Computed values

compound, space group, case, functional, remark, result
AgHS, Aem2, "P substituting for S, 1 in 8", HSE06+D3(BJ), doubtful, net spin moment of the cell 0.251 μB; largest spin moment on one atom 0.135 μB
ZrVCo, Imma, -, PET-OMat-S (machine-learned potential), -, formation energy -0.26 eV per atom
cobalt aluminum sulfide CoAl2S4, I41/amd, -, OFR2, not the ground state, largest spin moment on one atom 2.342 μB
Sc4Al4SO11, P1, far pair, HSE, -, theoretical widest gap near the Fermi level 5.501 eV; theoretical gap between filled and empty levels 5.501 eV; interaction energy of the pair (negative for attraction) -0.567 eV